Task: estimate the PBEsol result for a single copper adatom on copper (111) with chromium on a quarter of the top-layer lattice sites (remark: the added element's arrangement is assumed).
Answer: distance to the nearest Cu atom (at the easiest hop's saddle) 2.28 Å, height above the clean surface's outermost atom (at the easiest hop's saddle) 1.73 Å, Bader charge (at the easiest hop's saddle) -0.05 e and magnitude of its Hirshfeld spin moment (at the easiest hop's saddle) 0.14 μB